{"compound": "CsNaMnAs2O6", "space_group": "Pc", "method": "r2SCAN+U", "net spin moment [Bohr magnetons per atom]": 0.00}
{"compound": "Ti3Bi", "space_group": "I4/mmm", "method": "PBEsol", "net spin moment [Bohr magnetons per atom]": 0.21}
{"compound": "Cs2Ta2Te3S3", "space_group": "Cm", "method": "r2SCAN+rVV10", "net spin moment [Bohr magnetons per atom]": 0.00}
{"compound": "Zn15SnGe8Si8As32", "space_group": "P-4", "method": "r2SCANh", "net spin moment [Bohr magnetons per atom]": 0.00}
{"compound": "Ti5Pt2B8", "space_group": "Pmmm", "method": "r2SCAN", "net spin moment [Bohr magnetons per atom]": 0.00}
{"compound": "Hf3IrSi3", "space_group": "C2/m", "method": "r2SCAN", "net spin moment [Bohr magnetons per atom]": 0.00}
{"compound": "Sr3ThAl8", "space_group": "Pmma", "method": "r2SCAN", "net spin moment [Bohr magnetons per atom]": 0.00}
{"compound": "Ni2TiSi2O8", "space_group": "P21/c", "method": "r2SCAN+U", "net spin moment [Bohr magnetons per atom]": 0.00}
{"compound": "ordered Ga0.25Al0.75N", "space_group": "I-42m", "method": "r2SCAN", "net spin moment [Bohr magnetons per atom]": 0.00}
{"compound": "CrZr6Br12", "space_group": "R-3", "method": "r2SCAN", "net spin moment [Bohr magnetons per atom]": 0.00}
{"compound": "Y2Te2Se", "space_group": "R-3m", "method": "optB86b-vdW", "net spin moment [Bohr magnetons per atom]": 0.00}
{"compound": "Ga3AlSbAs3", "space_group": "Pmm2", "method": "HSE06", "net spin moment [Bohr magnetons per atom]": 0.00}
{"compound": "Li8Ti18N27", "space_group": "P-31m", "method": "r2SCAN", "net spin moment [Bohr magnetons per atom]": 0.00}
{"compound": "Sc2GeSe4", "space_group": "R-3m", "method": "r2SCAN+rVV10", "net spin moment [Bohr magnetons per atom]": 0.00}
{"compound": "Nb9O", "space_group": "Im-3m", "method": "r2SCAN", "net spin moment [Bohr magnetons per atom]": 0.00}
{"compound": "RuGe8Te2", "space_group": "P-3m1", "method": "r2SCAN", "net spin moment [Bohr magnetons per atom]": 0.00}
{"compound": "HgCdHf2O6", "space_group": "R3", "method": "HSE06", "net spin moment [Bohr magnetons per atom]": 0.00}
{"compound": "Tl2Sc5N4", "space_group": "P-3m1", "method": "r2SCAN", "net spin moment [Bohr magnetons per atom]": 0.00}
{"compound": "L21 Co2MnAl", "method": "r2SCAN", "net spin moment [Bohr magnetons per atom]": 1.03, "experimental value": "saturation moment per atom = 1 μB"}
{"compound": "Na2TaW5N8", "space_group": "P63/mmc", "method": "r2SCAN", "net spin moment [Bohr magnetons per atom]": 0.00}
{"compound": "MgPH", "space_group": "C2", "method": "r2SCAN", "net spin moment [Bohr magnetons per atom]": 0.00}
{"compound": "CsBaPd6Si2", "space_group": "P6/mmm", "method": "r2SCAN", "net spin moment [Bohr magnetons per atom]": 0.00}
{"compound": "Ag2GaAlTe4", "space_group": "I-4", "method": "r2SCAN+rVV10", "net spin moment [Bohr magnetons per atom]": 0.00}
{"compound": "La2ThScNi4", "space_group": "Pm", "method": "r2SCAN", "net spin moment [Bohr magnetons per atom]": 0.00}